Calculated properties

Sr3Co2O7 in Ccce by DFT-r2SCAN -> E_f -2.2 eV atom⁻¹